Formula & Symmetry & System & Method & Remark & Ionization energy [eV] \\
\hline
Cd2HgSeTe2 & Cmc21 & (010) surface, 11.7 Å film & PBEsol+D3 & - & 5.39 \\
Sn$_3$S$_4$Se$_2$ & - & freestanding sheet & hybrid DFT (HSE06) & - & 6.76 \\
AlSiCN & P3m1 & (11-20) surface, 10.8 Å film & MVS & - & 5.55 \\
K$_2$CaBr$_4$ & - & slab cut parallel to the (100) plane, about 12 Å thick (on the ordered crystal's own axes) & rev-vdW-DF2 & - & 6.35 \\
(001) CrSbS$_3$ surface & Pnma & 18.8 Å film & hybrid DFT (HSE06) & - & 5.81 \\
WMoS$_3$Se & - & freestanding sheet & DFT (r2SCAN) & doubtful & 6.05 \\
HgZn$_2$S$_3$ & - & slab cut parallel to the (11$\bar{2}$0) plane, about 8 Å thick (on the ordered crystal's own axes), with Te for the outermost S & hybrid DFT (HSE06) & - & 6.17 \\
InAlO$_3$ & - & slab cut parallel to the (100) plane, about 10 Å thick (on the ordered crystal's own axes), with Se for the outermost O & DFT (LDA) & - & 5.86 \\